Calculated properties

the reaction C2H4* → 2 CH2* on Si-terminated PtSi(011) (axes b < a < c) precovered with 15.8 Si per nm², 1.58 nm² cell / RPBE//rev-vdW-DF2 (remark: not checked against measurements; the surface itself rearranges; the layer rearranges into a higher form than its reference, and a lower one may exist; the search may have missed a lower arrangement of the layer) / Δ<sub>r</sub>E for separately adsorbed species: 0.19 eV
amorphous Ga-Zn-O with Ga:Zn = 2:1, O atom (bonded to 2 Ga and 1 Zn at 1.81 to 1.97 Å), no defects, quench #5 / LAK on r2SCAN geometries (remark: such values missed their lab check; a learned potential made the glass) / C_Q (e²qQ/h) of ¹⁷O: 5.09 MHz
zircon (ZrSiO<sub>4</sub>), Mg at an interstitial site / DD-RSH-CAM (remark: the carriers may be the host's own; a lower state may be missing; this method missed its lab check on levels) / FWHM at 300 K of the luminescence from hole capture by a centre of charge +1: 0.75 eV
alpha-aluminum oxide (R-3c), Ca substitutional on Al complexed with Cu at an interstitial site, charge +2, spin 1, about C1 symmetry, nucleus: Cu with 6 O at 1.87 to 1.92 Å and 1 Al at 2.27 Å, part of the defect and with the most spin / HSE06 hybrid DFT (remark: transition-metal guests' couplings missed their lab check; much of the isotropic part may be the PAW potential's error; the orbital term is left out, and may be large) / isotropic ⁶³Cu HFCC: -293 MHz
amorphous 1:4:1 indium-gallium-zinc oxide, O atom (neighbours Ga at 1.83 Å (which has 4 O), Ga at 1.92 Å (5 O), In at 2.12 Å (6 O); 3.65 Å from the defect) at an O vacancy (charge 0; the missing O was bonded to 1 In and 2 Ga; nearest metals In at 1.2 Å, Ga at 1.6 Å, Ga at 3.2 Å, Ga at 3.3 Å and Ga at 3.4 Å), smeared by 1 eV, energy axis anchored to the peak position measured for ZnO / r2SCAN with half a core hole (remark: not checked against measurements; a learned potential made the glass; includes a lasting rearrangement of the glass) / X-ray absorption cross-section σ at O K-edge peak 1 of 3: 0.96 Mb / O K-edge XAS peak cross-section (peak 2 of 3): 0.93 Mb / O K-edge XAS peak height (absolute cross section, 3rd of 3 peaks): 0.95 Mb
amorphous Ga2O3, Ga atom (bonded to 4 O at 1.82 to 1.86 Å) (the lower in coupling of 2 such), defect-free, quenched sample 6 / r2SCAN with semicore states (remark: such values missed their lab check; a learned potential made the glass) / nuclear quadrupole coupling constant C_Q of ⁷¹Ga: -13.2 MHz
niobium disilicide (P6<sub>2</sub>22), free-standing [10-10] nanowire (d = 0.82 nm), wire stoichiometry Nb<sub>10</sub>Si<sub>20</sub>, 30 atoms in the 1D unit cell / r2SCAN meta-GGA / fraction of bulk bonds broken in the ideal cut (bond cutoff 3.14 Å): 28 % / ratio of undercoordinated to total atoms N<sub>uc</sub>/N<sub>tot</sub> for the ideal bulk truncation: 80 %
aluminum nitride, Be substitutional on Al complexed with a vacancy on the N sublattice, charge +1, spin 1/2, about Cs symmetry, nucleus: Al with 3 N at 1.82 to 1.83 Å, 3.45 Å from the atom with the most spin / r2SCAN on HSE06 geometries (remark: the isotropic part lacks core polarization) / ²⁷Al Fermi contact coupling A<sub>iso</sub>: 15.3 MHz / b(²⁷Al) = (A<sub>∥</sub> − A<sub>iso</sub>)/2: 7.56 MHz
slab model of the tetragonal HfO<sub>2</sub> (101) surface (P42/nmc, free-standing, 6 cation layers), indices on the 3.6×3.6×5.2 Å cell, (1×2) cell, no passivation, 1 substitutional Si on Hf per 89 Å² supercell, dopants at mid-slab / r2SCAN+rVV10 (remark: not checked against measurements) / average bond-vector distortion on doping, cation layer 1 from the surface, two-face average: 0.15 Å / average bond-vector distortion on doping, cation layer 2 from the surface, two-face average: 0.14 Å / average bond-vector distortion on doping, cation layer 3 from the surface, two-face average: 0.15 Å
amorphous Ga-Zn-O with Ga:Zn = 1:1, Ga atom (with a share of the trapped electrons; neighbours O at 1.84, 1.97 and 1.98 Å; nearest metal Zn at 2.65 Å; 1.62 Å from the defect) at an O vacancy (charge 0; the missing O was bonded to 1 Ga and 3 Zn; nearest metals Zn at 1.6 Å, Ga at 1.6 Å, Zn at 1.8 Å, Ga at 3.0 Å and Zn at 3.0 Å) / HSE06 ΔSCF on r2SCAN geometries (remark: not checked against measurements; a learned potential made the glass) / Ga 2p binding energy relative to the average for gallium in the defect-free film: -0.19 eV
the reaction H2O2* → 2 OH* on Ir(111) precovered with 7.8 Cl per nm², 1.03 nm² cell / harmonic transition-state theory on r2SCAN+rVV10//rev-vdW-DF2 (remark: the same calculation in rev-vdW-DF2 missed its lab check on clean surfaces' barriers; the saddle has no imaginary mode on a rigid slab; the layer rearranges into a higher form than its reference, and a lower one may exist; the search may have missed a lower arrangement of the layer; any barrier to entering the layer is left out; the saddle is mainly another motion than the bond's breaking) / base-10 logarithm of the reaction probability per incident gas molecule at 300 °C, if not blocked by the layer: -0.1
amorphous 2:1:2 indium-gallium-zinc oxide, O atom (bonded to 2 In and 2 Zn; 3.05 Å from the defect) at an O vacancy with one H 2.2 Å away (charge -1; as H on metal; the missing O was bonded to 3 In and 1 Ga; the metals nearest to the vacant site are Ga at 1.6 Å, In at 2.2 Å, In at 2.5 Å, In at 2.5 Å and Ga at 3.4 Å) / r2SCAN meta-GGA (remark: not checked against measurements; a learned potential made the glass; it may ionize in a larger cell; metals trap two of the electrons, and in HSE06 such forms are almost never as stable as charge +1; without the cell's charged background, about 0.2 eV higher per unit of positive charge; with the core hole its sign may differ) / ΔE<sub>B</sub>(O 1s, initial state) with respect to the pristine-film O average: -0.17 eV / change in the atom's initial-state O 1s binding energy on introducing the defect: -0.33 eV
SiO<sub>2</sub> on a Si(001) substrate, Si dangling bond (backed by three Si, a centre of the Pb family) near the interface, 0.9 Å into the Si from interface 1, total charge 0, reaction: Si-H + H2O → Si-OH + H2 / r2SCAN+rVV10 + transition-state theory with a kT/h prefactor (remark: one path at one site in one model; the reactants have a lower arrangement; not checked against measurements) / decadic logarithm of the forward rate constant in 1/s, corrected for zero-point energy, at 125 °C: -1.5 / decadic logarithm of the forward rate constant in 1/s, corrected for zero-point energy, at 400 °C: 4.6
gas-phase formation of ScHBr<sub>2</sub> and GeH<sub>3</sub>Br from ScBr<sub>3</sub> and GeH<sub>4</sub> via ligand exchange / collision-limit rate theory on CCSD(T)//ωB97X-D3(BJ) (remark: not checked against measurements; no saddle was found, and the real rate may be far lower) / upper bound on log10 k<sub>HPL</sub> at 100 °C (k in cm³/molecule/s): -29.9 / upper bound on log10 k<sub>HPL</sub> at 200 °C (k in cm³/molecule/s): -25.1 / upper bound on log10 k<sub>HPL</sub> at 300 °C (k in cm³/molecule/s): -22.0 / upper bound on log10 k<sub>HPL</sub> at 400 °C (k in cm³/molecule/s): -19.8
a-SiCN:H (21 at.% H, Si<sub>46</sub>N<sub>32</sub>C<sub>26</sub>H<sub>28</sub>), reaction Si-N + HCl → Si-Cl + H-N of one molecule with one Si-N bond, lowest value found among bonds of this type / PBE0-D3(BJ) on r2SCAN+rVV10 geometries (remark: barely checked against measurements; the glass is a bond-switching model; this glass's gap and easiest reactions may be those of defects; probably about 0.2 eV too low, to judge by coupled cluster on molecules; the molecule may have easier ways to react; the attacked bond doesn't fully break) / transition-state energy relative to the gas-phase molecule and pristine glass: -0.42 eV
O/Ru(0001) at θ = 1/4 ML, hcp hollow sites, (2×2), band of the antisymmetric C-H stretch of CH3 bonded to Ru (2 modes per cell) at the reacting site after the step InMe3 → InMe2* + Me*, 1.0 nm² supercell / r2SCAN+rVV10 (remark: such values missed their lab check in r2SCAN+rVV10; the product may have lower forms) / harmonic band position averaged over modes with intensities as weights: 3045 1/cm / anharmonic frequency (Morse estimate): 2912 1/cm / harmonic wavenumber after deuteration (H → D): 2252 1/cm
silicon-rich amorphous SiN:H network in which H makes up 13% of the atoms (Si<sub>52</sub>N<sub>56</sub>H<sub>16</sub> cell), reaction Si-H + H2 → Si-H + H2 of one molecule with one Si-H bond, at one Si–H bond of length 1.48 Å chosen for an energetically low product, with nearest neighbours 2 H and 2 N for the attacked atom and 1 Si for the leaving atom / rev-vdW-DF2 on r2SCAN+rVV10 geometries (remark: not checked against measurements; the glass is a bond-switching model) / reactant complex energy with respect to the isolated molecule and the empty glass: -0.02 eV
In on Al's site near the interface of Al2O3 on As-terminated In0.5Ga0.5As(001), 0.2 Å into the amorphous Al2O3 from interface 1, the upper As-terminated (001) face of In0.5Ga0.5As against Al2O3, at a site bonded to 1 As + 4 O / TASK (remark: one site in one model; includes a wider rearrangement of the stack; not converged with the cell's size; the same calculation in HSE06 missed its lab check) / (0/-1) charge transition level above the VBM of In<sub>0.5</sub>Ga<sub>0.5</sub>As: 0.35 eV / (-1/-2) charge transition level above the VBM of In<sub>0.5</sub>Ga<sub>0.5</sub>As: 0.55 eV
amorphous 1:1:4 indium-gallium-zinc oxide, O atom (neighbours Zn at 1.95 Å (which has 4 O), In at 2.12 Å (4 O), In at 2.15 Å (4 O), Zn at 2.26 Å (4 O); 2.56 Å from the defect) at an O vacancy (charge 0; the missing O was bonded to 1 In, 1 Ga and 2 Zn; nearest metals Ga at 1.6 Å, Zn at 1.7 Å, In at 2.1 Å, Zn at 2.6 Å and Ga at 3.3 Å), smeared by 1 eV, energy axis anchored to the peak position measured for ZnO / LAK with a full core hole on r2SCAN geometries (remark: such values missed their lab check; a learned potential made the glass) / leading-edge position of the O K-edge XAS at σ<sub>abs</sub> = 0.25 Mb: 531.38 eV / E<sub>centroid</sub> (O K-edge XAS, 528–548 eV): 538.20 eV / oxygen K-edge absorption peak energy (1st of 3 peaks): 532.8 eV / position of the 2nd of 3 oxygen K-edge absorption peaks: 535.5 eV / energy of the 3rd of 3 peaks in the O K-edge XAS spectrum: 545.9 eV
luzonite-type Ga<sub>3</sub>AlAs<sub>4</sub>, Cu at an interstitial site, alloy with an ordered atomic arrangement / DD-RSH-CAM (remark: the guest may have taken a host atom's site) / nearest-neighbour distance d<sub>NN</sub> of Cu (neighbour: As), charge -1: 2.31 Å
o-hafnia (Pca2<sub>1</sub>), Ti substitutional on Hf complexed with the O self-interstitial, charge +1, spin 1/2, about C1 symmetry, nucleus: O with 3 Hf at 2.05 to 2.13 Å and 1 Ti at 2.70 Å, 2.52 Å from the atom with the most spin / r2SCAN on HSE06 geometries (remark: this charge is never the stable one; the electron may be partly the host's own) / electric quadrupole interaction constant eQV_zz/h of O-17: -1.13 MHz / spin-up minus spin-down electron count in the atom's Voronoi cell: 0.031 electrons
cadmium telluride, Os substitutional on Cd, overall spin moment 1 μB when the defect charge is +1, 2 μB when it is 0 / r2SCAN meta-GGA (remark: the spin is unsure) / ΔQ (+1/0): 7.38 amu^½ Å / ΔR<sub>max</sub> between charge states +1 and 0: 0.20 Å
2H-tungsten disulphide, H at an interstitial site, total spin moment of 0 μB in the +1 charge state and 1 μB in the 0 charge state, with a metastable structure in the +1 charge state / HISS / ΔQ (+1/0): 2.53 amu^½ Å / ΔR<sub>max</sub> between charge states +1 and 0: 1.14 Å
germanium (100)-(2×1) whose dimers each hold one SH and one hydrogen, with all SH on the same side of the row, etch step (*Ge)2(*GeH)Ge(SH) + HF(g) + HF(g) → (*Ge)2(*GeH)GeF + HF(g) + H2S(g) (HF replacing SH, with a second HF as the proton's relay), site Ge coordinated initially by S (2.26 Å) plus Ge (2.45, 2.46, 2.50 Å), 1.28 nm² surface cell / transition-state theory on ωB97M-V//r2SCAN+rVV10 with a CCSD(T) cluster correction (remark: r2SCAN+rVV10 missed its lab check on barriers) / log10 of the rate constant (s⁻¹) from the adsorbed state at 25 °C: -8.3 / log10 of the rate constant (s⁻¹) from the adsorbed state at 250 °C: 0.4 / log10 of the rate constant (s⁻¹) from the adsorbed state at 600 °C: 5.1